Calculated properties

formula & case & theory & remark & result \\
\hline
N_O point defect close to the interface of amorphous Al$_2$O$_3$ on amorphous InGaZnO$_4$ & 2.7 Å into the a-Al$_2$O$_3$ from interface 1 & HISS & one site in one model; a metastable level in HSE06; includes a wider rearrangement of the stack; an unsure charge correction; its depth differs with its charge; the same calculation in HSE06 missed its lab check & +4/+3 CTL referenced to the VBM of amorphous InGaZnO$_4$ 3.22 eV \\
Zn_i near the amorphous SiO$_2$/amorphous InGaZnO$_4$ interface, model 2 & site in a-SiO$_2$ at 0.7 Å from interface no. 1, coordinated by 4 O in the +2 state and by 4 O in the 0 state & HSE06 & one site in one model; one charge is only metastable; includes a wider rearrangement of the stack; not converged with the cell's size; this method missed its lab check & +2/+1 CTL referenced to the VBM of amorphous InGaZnO$_4$ 2.75 eV; trap depth below the conduction band of amorphous InGaZnO$_4$, +2/+1 transition -0.13 eV; +2/+1 CTL referenced to the VBM of amorphous SiO$_2$ 4.19 eV; trap depth below the conduction band of amorphous SiO$_2$, +2/+1 transition 3.29 eV \\
C replacing O, plus added F, near the interface of an amorphous HfO$_2$ layer on amorphous InGaZnO$_4$ & 0.9 Å into the a-InGaZnO$_4$ from interface 1 & HISS & one site in one model; one charge is only metastable; the glass itself may hold the carrier; includes a wider rearrangement of the stack; an unsure charge correction; the same calculation in HSE06 missed its lab check & +5/+3 CTL referenced to the VBM of amorphous InGaZnO$_4$ 3.77 eV; +3/+1 CTL referenced to the VBM of amorphous InGaZnO$_4$ 4.20 eV \\